Computed values

Ga substituting for Zn (14-fold site) in Y$_{4}$FeZn$_{3}$ in P4/mmm, No. 123 (1 in 12) was studied in DFT-HSE06 (remark: doubtful: the cell isn't fully relaxed), where its density of electronic states g(E) within roughly 0.4 eV on either side of the Fermi level equals 0.623 states/eV per atom, its spin polarization near the Fermi level equals -5.36 %, its total magnetization of the cell equals 5.824 μB and its largest atomic spin magnetic moment equals 2.855 μB.

the Au$_{5}$Cu$_{3}$ (110) surface in P4/mmm, No. 123 (10.0 Å film) was studied in DFT-r2SCAN, where its work function φ equals 4.88 eV.

Ti$_{2}$Si in I4/mcm, No. 140 was studied in DFT-PBEsol, where its density of electronic states g(E) within roughly 0.2 eV on either side of the Fermi level equals 0.508 states/eV per atom.

Within DFT-HSE06, Bi substituting for Te in TaW$_{3}$Se$_{7}$Te in P3m1, No. 156 (1 in 4) is found to have a density of electronic states g(E) within roughly 0.4 eV on either side of the Fermi level of 0.147 states/eV per atom.

Within HSEsol, the CdGePAs (010) surface in Cc, No. 9 (4.1 Å film) is found to have an ionization potential of 5.89 eV.

Within DFT (LDA), Co4Zn in I4/m is found to have a net spin moment of 1.14 μ_B/atom.

Within MS0, Mn substituting for V (site 6 of 6) in MgV2O4 in P3m1 (1 in 12) is found to have a density of electronic states g(E) within roughly 0.4 eV on either side of the Fermi level of 0.375 states/eV per atom, a spin polarization near the Fermi level of 99.98 %, a total magnetization of the cell of 26 μB and a largest atomic spin magnetic moment of 4.426 μB.

Within DFT-r2SCAN, Ge substituting for Ga (site 3 of 4) in ordered In$_{0.2}$Ga$_{0.8}$P$_{0.8}$As$_{0.2}$ in Imm2, No. 44 (1 in 12) is found to have an energy of substitution of 1.85 eV.

the Sr$_{2}$PtH$_{6}$ (110) surface in Cmce, No. 64 (10.2 Å film) was studied in N12-SX, where its electron affinity χ equals 1.41 eV.

Within DFT-PBEsol, the VMo$_{8}$ (100) surface in I4/mmm, No. 139 (9.3 Å film) is found to have a surface energy γ of 3.60 J m-2.

Within DFT-HSE06, the Pd$_{4}$P (110) surface in I4$_{1}$/a, No. 88 (5.4 Å film) (remark: doubtful: it includes the strain energy of another functional's geometry) is found to have a surface energy γ of 1.24 J m-2.

Within DFT-PBEsol, a neutral H vacancy (site 1 of 3) in SrMg2H6 in P4/mmm (72-atom cell) is found to have a theoretical maximum gap around the Fermi energy of 1.532 eV and a theoretical energy separation between the highest filled and lowest empty states of 0.243 eV.